Simulation summary

According to r2SCAN molecular dynamics, one impact of a neutral 15 eV Ar atom on amorphous SiO2 with 4.1 Si-CH3 per nm² (along the surface normal, aiming point 0.1 Å from the uppermost Si atom, trajectory missing H 1.7 Å above the top by 1.28 Å and C 0.8 Å above the top by 1.40 Å, 0 K slab) (remark: not checked against measurements; a longer run might end differently; one trajectory, not a mean; a learned potential made the glass) has a substrate broken-bond count (final state) of 0.00.